Computed values

KUSiO5(OH) (space group P21) was studied in r2SCAN, where its H 1s electron count per atom (filled states) equals 0.3, its occupied H 1s band center relative to the valence band maximum equals -6.80 eV, its Si 3p electron count per atom (filled states) equals 0.9, its occupied Si 3p band center relative to the valence band maximum equals -3.96 eV, its O 2p electron count per atom (filled states) equals 4.8 and its occupied O 2p band center relative to the valence band maximum equals -2.35 eV. Ba2RuZnN (space group P4/mmm, No. 123) was studied in r²SCAN+rVV10, where its Bader partial charge averaged over Ba sites equals 1.16 e, its Bader partial charge averaged over Ru sites equals -0.26 e, its Bader partial charge averaged over Zn sites equals -0.70 e and its Bader partial charge averaged over N sites equals -1.35 e. Within r2SCAN, YAuIn2 (space group Cmcm, No. 63) is found to have a calculated energy gap of 0.00 eV. CuAl (space group P21/m) was studied in r2SCAN, where its Cu-3d N(EF) per eV per Cu atom equals 0.054 and its Al-3p N(EF) per eV per Al atom equals 0.22. Within r²SCAN+rVV10, Ba2UNpS6 (space group P2_1/c, No. 14) is found to have a formation energy relative to the convex hull of 0.0 meV/atom, an atomisation energy per atom of 5.53 eV per atom, a density of 5.61 g/cm3 and a formation energy per atom including spin-orbit coupling of -2.138 eV per atom. Within r²SCAN+rVV10, Na2AgUSe4 (space group P2/m, No. 10) is found to have a magnetic moment of 0.00 μB per atom. Li4NiSbO6 (space group C2) was studied in r²SCAN+U, where its highest spin moment in any atom-centred sphere equals 0.98 μB. ThMgZn (space group P-62m) was studied in r2SCAN, where its magnitude of the Mg quadrupole coupling constant equals 1.82 MHz and its highest-frequency Mg NQR line equals 0.510 MHz.